R-3c Al2O3(0001) on R-3m RbNdS2(0001) | r²SCAN+rVV10 | interface separation energy 0.46 J/m2 | shortest distance across the interface 2.47 Å | interface dipole potential step ΔV 2.88 eV
P63mc InN(10-10) on Cm AlGa3N4(010) [wurtzite (11-20)] | r²SCAN+rVV10 | interface separation energy 2.10 J/m2 | shortest distance across the interface 1.54 Å | interface dipole potential step ΔV 0.03 eV
P6_3/m Si3N4(11-20)/P3_121 BaZnO2(10-10) heterojunction | r²SCAN+rVV10 with HSE06 band edges | E_v(Si3N4) - E_v(BaZnO2) -0.15 eV | E_c(Si3N4) - E_c(BaZnO2) 1.66 eV
diamond(111) covered by ScB2 | r2SCAN | interface energy per unit area 2.98 J/m2
V3Si on 3C-SiC(110) | r²SCAN with HSE06 band edges (remark: this method failed its lab check) | n-type SBH 0.61 eV | p-type SBH 1.61 eV
CoAl(110)/YF3(111) (β-YF3 structure) stack | r²SCAN+rVV10 with HSE06 band edges | n-type SBH 3.77 eV
antimonene monolayer/Cu(110) | r²SCAN+rVV10 with HSE06 band edges (remark: this method failed a lab check: a barrier's change between two contacts, against spectra) | n-type SBH 0.632 eV | p-type SBH 0.838 eV
β-Ga2O3(001) covered by MoSi2 | r²SCAN with HSE06 band edges (remark: this method failed its lab check) | n-type SBH 0.32 eV | p-type SBH 3.86 eV
interface of CdxMg1−xS (x = 0.625) with ZnS0.0625Se0.375Te0.5625 grown on GaAs(001) | HSE06+SOC | E_c(ZnS0.0625Se0.375Te0.5625) - E_c(Cd0.625Mg0.375S) 0.690 eV | E_v(Cd0.625Mg0.375S) - E_v(ZnS0.0625Se0.375Te0.5625) -1.657 eV | calculated energy gap of Cd0.625Mg0.375S 2.828 eV | calculated energy gap of ZnS0.0625Se0.375Te0.5625 1.861 eV
Fd-3m ZnFe2O4(110) on Fddd Ag2SO4(011) | r²SCAN+rVV10 | interface separation energy 1.31 J/m2 | shortest distance across the interface 2.06 Å | interface dipole potential step ΔV 0.50 eV
interface of InxGa1−xAs (x = 0.6875) with InAs grown on GaP0.0625Sb0.9375(001) | HSE06+SOC | E_c(InAs) - E_c(In0.6875Ga0.3125As) -0.017 eV | E_v(In0.6875Ga0.3125As) - E_v(InAs) 0.074 eV | calculated energy gap of In0.6875Ga0.3125As 0.244 eV | calculated energy gap of InAs 0.302 eV
AlGaN2(10-10) covered by Au5Sn | r²SCAN with HSE06 band edges (remark: this method failed its lab check) | n-type SBH 1.84 eV | p-type SBH 2.34 eV
Ni in place of Pt at the interface of PtSi(110) on Si(111), 1.3×10¹⁴ per cm² | HSE06 (remark: an idealized interface; the same calculation in r2SCAN failed its lab check) | ΔE_seg (PtSi bulk → interface) 0.15 eV | n-SBH shift relative to the undoped interface 0.01 eV
CaGe on InAlP2(110) | r2SCAN | interface energy per unit area -0.09 J/m2
film of P4/nmm ZrSiSe(001) on I-42m Cu2CdSnTe4(103) | r²SCAN+rVV10 with HSE06 band edges (remark: this method failed a lab check: a barrier's change between two metals on one substrate) | n-type SBH 0.37 eV | p-type SBH 0.14 eV
4H-SiC–Hf2La2O7 interface | r²SCAN with hybrid band edges (remark: a learned potential made the glass; this method failed a lab check: barrier for electrons) | conduction band discontinuity (Hf2La2O7 relative to 4H-SiC) 0.593 eV
H_i at the SiO2/Si0.75Ge0.25(001) heterointerface, incorporated dose: 0.83x10^14 at/cm2 | r2SCAN (remark: another sort of site lies lower; an idealized interface; this method failed its lab check) | ΔE_seg (Si0.75Ge0.25 bulk → interface) -0.40 eV | dopant-induced potential step at the SiO2/Si0.75Ge0.25 interface (positive when SiO2 bands rise relative to Si0.75Ge0.25) 0.00 eV
3C-SiC(100) covered by Nb3Ir | r2SCAN | interface energy per unit area 2.21 J/m2
Pca21 HfO2(100) on P4/mbm KAlF4(001) | r²SCAN+rVV10 with HSE06 band edges | E_v(HfO2) - E_v(KAlF4) -0.10 eV | E_c(HfO2) - E_c(KAlF4) -3.76 eV
Fm-3m Pd(111)/P312 SrGeTeO6(0001) | r²SCAN+rVV10 | shortest distance across the interface 2.88 Å | interface dipole potential step ΔV 1.19 eV
Zn(0001) on LaAlO3(11−20) (rhombohedral perovskite structure) | r²SCAN+rVV10 with HSE06 band edges | n-type SBH 1.10 eV
Ru(0001) on NaF(110) (rock salt structure) | r²SCAN+rVV10 (remark: this method failed a lab check: a work of adhesion's change between two substrates) | work of interfacial separation per unit area 0.60 J/m2 | W_adh (upper limit 2 × metal surface energy) 0.60 J/m2 | wetting angle 144 deg
P-62m SrP(10-10) on Cmcm InVO4(001) | r²SCAN+rVV10 with HSE06 band edges | E_v(SrP) - E_v(InVO4) 3.71 eV | E_c(SrP) - E_c(InVO4) 0.20 eV
CoSi2 on GaAs(001) | r²SCAN with HSE06 band edges (remark: this method failed a lab check: a barrier's change between two contacts on one III–V crystal; this method failed a lab check: a barrier's change between two nitrides or other such compounds on Si or Ge) | n-type SBH 0.64 eV | p-type SBH 0.59 eV